DFT results

| formula | case | functional | remark | log10 of the net rate per site in s⁻¹, ignoring competing reactions (150 °C) | log10 of the net rate per site in s⁻¹, ignoring competing reactions (250 °C) | log10 of the net rate per site in s⁻¹, ignoring competing reactions (350 °C) |
|---|---|---|---|---|---|---|
| a-SiO₂ (4.1 OH/nm²) | reaction Ru(acac)2(CO)2 → Ru(acac)2(CO)* + CO (Ru(acac)2(CO)2 = bis(acetylacetonato)dicarbonylruthenium) at a full inhibitor layer of bis(dimethylamino)dimethylsilane (bound by SiMe2(NMe2)2 + H* → SiC4H12N* + C2H7N; 2.1 per nm²), A = 1.45 nm², P = 10 Pa | transition-state theory on rev-vdW-DF2//r2SCAN+rVV10 | not checked against measurements; one patch of a glass that a learned potential made; the slab has a lower form; with estimated vibrations | -25.2 | -21.1 | -18.3 |